First-principles data

B2GP-PLYP-D3(BJ)//ωB97X-D3(BJ) predicts that the gas-phase dissociative ionization e⁻ + PH2(NH2) → PH2⁺ + NH2 + 2 e⁻ (remark: not checked against measurements) has a thermochemical threshold at 0 K of 12.93 eV. r2SCAN gives an ordered alloy formed by replacing 1 out of every 8 Ga atoms with B in gallium arsenide in F-43m, #216 (electrically neutral F-43m cell of Ga$_{7}$BAs$_{8}$, shear loading along [11-2] on (111), fully relaxed apart from the imposed shear) a strain normal to the shear plane at 21% shear strain of 0.2 %, a strain normal to the shear plane at 24.5% shear strain of 0.2 %, a strain normal to the shear plane at 28% shear strain of 0.0 %, a strain normal to the shear plane at 31.5% shear strain of -0.2 %, a strain normal to the shear plane at 35% shear strain of -0.5 % and a strain normal to the shear plane at 38.5% shear strain of -0.8 %.